DFT results

Crystal; Space group; Functional; Result
C₁₄H₁₀BrNO₂; P-1; r2SCAN+rVV10; "number of electrons in occupied 2p states per C atom 2.7; DOS-weighted average of E − E_VBM over occupied C 2p states -4.93 eV; number of electrons in occupied 1s states per H atom 0.7; DOS-weighted average of E − E_VBM over occupied H 1s states -5.69 eV; number of electrons in occupied 2p states per O atom 4.4; DOS-weighted average of E − E_VBM over occupied O 2p states -4.55 eV"
Mg2Mn12P7; P-6; r²SCAN; "number of electrons in occupied 3d states per Mn atom 5.8; occupied Mn 3d band center relative to the Fermi level -2.74 eV; number of electrons in occupied 3p states per P atom 4.1; occupied P 3p band center relative to the Fermi level -5.04 eV"
SrCo2Fe(PO4)3; Imma; r2SCAN+U; "number of electrons in occupied 2p states per O atom 5.1; DOS-weighted average of E − E_VBM over occupied O 2p states -3.85 eV"
CaMn₂O₄; Pnma; r2SCAN+U; "number of electrons in occupied 3d states per Mn atom 4.9; DOS-weighted average of E − E_VBM over occupied Mn 3d states -4.20 eV; number of electrons in occupied 2p states per O atom 5.2; DOS-weighted average of E − E_VBM over occupied O 2p states -3.92 eV"
Co₂Ni₄Rh₃; P-1; r²SCAN; "number of electrons in occupied 3d states per Co atom 7.6; occupied Co 3d band center relative to the Fermi level -2.88 eV; number of electrons in occupied 3d states per Ni atom 8.8; occupied Ni 3d band center relative to the Fermi level -2.28 eV; number of electrons in occupied 4d states per Rh atom 8.3; occupied Rh 4d band center relative to the Fermi level -3.21 eV"
C₃H₈NO₅P; P2₁/c; r2SCAN+rVV10; "number of electrons in occupied 2p states per O atom 4.9; DOS-weighted average of E − E_VBM over occupied O 2p states -2.58 eV; number of electrons in occupied 2p states per N atom 3.7; DOS-weighted average of E − E_VBM over occupied N 2p states -6.53 eV"
Tl₂SrZrSe₄; P2/m; r2SCAN+rVV10; "number of electrons in occupied 6s states per Tl atom 1.9; DOS-weighted average of E − E_VBM over occupied Tl 6s states -5.40 eV; number of electrons in occupied 6p states per Tl atom 1.0; number of electrons in occupied 4d states per Zr atom 2.6; number of electrons in occupied 4p states per Se atom 4.8; DOS-weighted average of E − E_VBM over occupied Se 4p states -2.95 eV"
Hf₁₀AgSb₅; I422; r²SCAN; "number of electrons in occupied 5p states per Sb atom 3.5; occupied Sb 5p band center relative to the Fermi level -4.15 eV"
La₄IrAl; F-43m; r²SCAN; "number of electrons in occupied 3p states per Al atom 2.1; occupied Al 3p band center relative to the Fermi level -1.95 eV"
Ni₃Pd₃Ge₂Si; P-62m; r²SCAN; "number of electrons in occupied 4p states per Ge atom 2.9; occupied Ge 4p band center relative to the Fermi level -4.22 eV; number of electrons in occupied 3p states per Si atom 3.0; occupied Si 3p band center relative to the Fermi level -4.61 eV"
SiC3H9Cl; P21/m; r2SCAN+rVV10; "number of electrons in occupied 3p states per Si atom 1.9; number of electrons in occupied 2p states per C atom 3.7; DOS-weighted average of E − E_VBM over occupied C 2p states -2.63 eV; number of electrons in occupied 1s states per H atom 0.8; DOS-weighted average of E − E_VBM over occupied H 1s states -4.98 eV; number of electrons in occupied 3p states per Cl atom 5.5"
LaRuP; P213; r²SCAN; "number of electrons in occupied 3p states per P atom 3.5; occupied P 3p band center relative to the Fermi level -3.90 eV"
YPd6In; P4/mmm; r²SCAN; "number of electrons in occupied 5p states per In atom 1.8; occupied In 5p band center relative to the Fermi level -3.68 eV"
Ni₄As₃SeS₄; R3; r²SCAN; "number of electrons in occupied 3d states per Ni atom 8.7; occupied Ni 3d band center relative to the Fermi level -2.69 eV; number of electrons in occupied 4s states per As atom 1.8; occupied As 4s band center relative to the Fermi level -11.16 eV; number of electrons in occupied 4p states per As atom 3.3; occupied As 4p band center relative to the Fermi level -4.12 eV"
MgRh₄Zn₂Sn; P4/mmm; r²SCAN; "number of electrons in occupied 5p states per Sn atom 2.8; occupied Sn 5p band center relative to the Fermi level -4.25 eV"
Zr₆ON₂; Pnnm; r²SCAN; "number of electrons in occupied 4d states per Zr atom 2.8; occupied Zr 4d band center relative to the Fermi level -1.92 eV; number of electrons in occupied 2p states per O atom 4.8; occupied O 2p band center relative to the Fermi level -6.94 eV; number of electrons in occupied 2p states per N atom 4.1; occupied N 2p band center relative to the Fermi level -4.78 eV"
LaPd₂In₃; P6/mmm; r²SCAN; "number of electrons in occupied 5s states per In atom 1.0; occupied In 5s band center relative to the Fermi level -6.18 eV; number of electrons in occupied 5p states per In atom 2.2; occupied In 5p band center relative to the Fermi level -3.00 eV"
La₃Zn₂Al₇; R-3m; r²SCAN; "number of electrons in occupied 3p states per Al atom 2.3; occupied Al 3p band center relative to the Fermi level -3.21 eV"
BaPd₂GaSn; P4/nmm; r²SCAN; "number of electrons in occupied 5p states per Ba atom 5.9; occupied Ba 5p band center relative to the Fermi level -13.37 eV; number of electrons in occupied 4d states per Pd atom 9.4; occupied Pd 4d band center relative to the Fermi level -3.09 eV; number of electrons in occupied 4s states per Ga atom 1.4; occupied Ga 4s band center relative to the Fermi level -6.26 eV"
CrTeS; F-43m; r²SCAN; "number of electrons in occupied 3p states per S atom 4.5; occupied S 3p band center relative to the Fermi level -3.27 eV"
Tl₅GaBr₆; C2/m; r2SCAN+rVV10; "number of electrons in occupied 4p states per Br atom 5.3; DOS-weighted average of E − E_VBM over occupied Br 4p states -2.30 eV"
CrMnB₂; Amm2; r²SCAN; "number of electrons in occupied 3d states per Cr atom 5.2; occupied Cr 3d band center relative to the Fermi level -2.73 eV; number of electrons in occupied 3d states per Mn atom 5.7; occupied Mn 3d band center relative to the Fermi level -2.91 eV; number of electrons in occupied 2p states per B atom 2.6; occupied B 2p band center relative to the Fermi level -5.28 eV"
Ti₂Nb₆Sn; C2/m; r²SCAN; "number of electrons in occupied 3d states per Ti atom 2.8; occupied Ti 3d band center relative to the Fermi level -1.28 eV; number of electrons in occupied 4d states per Nb atom 4.3; occupied Nb 4d band center relative to the Fermi level -1.71 eV; number of electrons in occupied 5s states per Sn atom 1.3; occupied Sn 5s band center relative to the Fermi level -8.34 eV"
MoFe₄Ir; F-43m; r²SCAN; "number of electrons in occupied 4d states per Mo atom 5.3; occupied Mo 4d band center relative to the Fermi level -2.86 eV; number of electrons in occupied 3d states per Fe atom 6.7; occupied Fe 3d band center relative to the Fermi level -2.65 eV; number of electrons in occupied 5d states per Ir atom 8.0; occupied Ir 5d band center relative to the Fermi level -3.13 eV"
Y₃AuSn₃; C2/m; r²SCAN; "number of electrons in occupied 4d states per Y atom 2.1; occupied Y 4d band center relative to the Fermi level -2.08 eV; number of electrons in occupied 5d states per Au atom 9.6; occupied Au 5d band center relative to the Fermi level -5.37 eV; number of electrons in occupied 5s states per Sn atom 1.4; occupied Sn 5s band center relative to the Fermi level -7.82 eV"
CsLiTlI3; Cmcm; r2SCAN+rVV10; "number of electrons in occupied 5p states per Cs atom 6.0; DOS-weighted average of E − E_VBM over occupied Cs 5p states -7.91 eV; number of electrons in occupied 6s states per Tl atom 2.0; DOS-weighted average of E − E_VBM over occupied Tl 6s states -3.92 eV; number of electrons in occupied 6p states per Tl atom 1.0; number of electrons in occupied 5p states per I atom 5.5"
UAs₂; P4/nmm; r²SCAN; "number of electrons in occupied 6d states per U atom 2.7; number of electrons in occupied 5f states per U atom 2.9; occupied U 5f band center relative to the Fermi level -0.87 eV; number of electrons in occupied 4s states per As atom 1.5; occupied As 4s band center relative to the Fermi level -10.51 eV; number of electrons in occupied 4p states per As atom 3.3"
ScPd₂Ge₃; I4/mmm; r²SCAN; "number of electrons in occupied 4p states per Ge atom 2.8; occupied Ge 4p band center relative to the Fermi level -3.62 eV"
YAgAl; C2/m; r²SCAN; "number of electrons in occupied 4d states per Y atom 2.1; occupied Y 4d band center relative to the Fermi level -2.00 eV; number of electrons in occupied 4d states per Ag atom 9.7; occupied Ag 4d band center relative to the Fermi level -5.34 eV; number of electrons in occupied 3p states per Al atom 2.6; occupied Al 3p band center relative to the Fermi level -2.28 eV"
Hf₃Pd₄P₄; Pm; r²SCAN; "number of electrons in occupied 5d states per Hf atom 3.1; occupied Hf 5d band center relative to the Fermi level -3.51 eV; number of electrons in occupied 4d states per Pd atom 9.2; occupied Pd 4d band center relative to the Fermi level -4.05 eV; number of electrons in occupied 3p states per P atom 3.8; occupied P 3p band center relative to the Fermi level -4.47 eV"
In₂UI₈; C2/m; r2SCAN+rVV10; "number of electrons in occupied 5s states per In atom 1.1; DOS-weighted average of E − E_VBM over occupied In 5s states -5.26 eV; number of electrons in occupied 5p states per In atom 1.6; number of electrons in occupied 6d states per U atom 2.3; number of electrons in occupied 5f states per U atom 2.9; DOS-weighted average of E − E_VBM over occupied U 5f states -0.48 eV"
Zr₃Ge; P4₂/n; r²SCAN; "number of electrons in occupied 4d states per Zr atom 3.1; occupied Zr 4d band center relative to the Fermi level -1.37 eV; number of electrons in occupied 4s states per Ge atom 1.3; occupied Ge 4s band center relative to the Fermi level -8.86 eV; number of electrons in occupied 4p states per Ge atom 3.1; occupied Ge 4p band center relative to the Fermi level -2.74 eV"